Q: What does r2SCAN+rVV10 give for Tl3SF (Pnma)?
A: The density is 8.44 g cm⁻³, the energy above the convex hull of competing phases is 61 meV/atom and the atomization energy per atom is 3.15 eV per atom.

Q: What does r2SCAN give for KTa2Se6 (C2/m)?
A: The density is 5.94 g cm⁻³, the energy above the convex hull of competing phases is 42 meV/atom, the atomization energy per atom is 4.42 eV per atom and the Fermi-level density of states is 0.19 per eV per atom.

Q: What does r2SCAN give for rhombohedral NiCo3Sc2 (R-3m)?
A: The density is 6.59 g cm⁻³, the energy above the convex hull of competing phases is -13 meV/atom, the atomization energy per atom is 4.82 eV per atom and the Fermi-level density of states is 0.43 per eV per atom.

Q: What does r2SCAN+rVV10 give for rock salt EuSe?
A: The density is 6.83 g cm⁻³, the energy above the convex hull of competing phases is -529 meV/atom, the atomization energy per atom is 4.90 eV per atom and the Fermi-level density of states is 0.28 per eV per atom.
In experiments on EuSe (Fm-3m), the density is 6.45 g/cm³ (halite) and the cohesive energy is 861.8 kJ/mol (atomisation enthalpy at 298.15 K, weighted average of three measurements, Knudsen effusion mass spectrometry).

Task: estimate the PBE result for rhombohedral Al4Si2C5 (R-3m).
Answer: density 3.01 g cm⁻³, energy above the convex hull of competing phases 68 meV/atom and atomization energy per atom 5.71 eV per atom

Q: What does r2SCAN give for cubic Au8ZrMg7 (Pm-3m)?
A: The density is 10.63 g cm⁻³, the atomization energy per atom is 3.41 eV per atom and the Fermi-level density of states is 0.38 per eV per atom.

Task: estimate the r2SCAN+U result for orthorhombic Mn3KO6 (Cmcm).
Answer: density 3.52 g cm⁻³ and energy above the convex hull of competing phases 4 meV/atom

Task: estimate the r2SCAN+rVV10 result for tetragonal MnYSi (P4/nmm).
Answer: density 4.98 g cm⁻³, atomization energy per atom 4.89 eV per atom and Fermi-level density of states 0.39 per eV per atom